Calculated properties

## NaAg3HfTe4 [P-43m]
G0W0 with the Bethe-Salpeter equation (from r2SCAN) results
energy of the lowest-lying direct excitonic state at the G₀W₀+BSE level: 2.77 eV
calculated electron–hole binding energy counted in the optical gap E_opt: 0.32 eV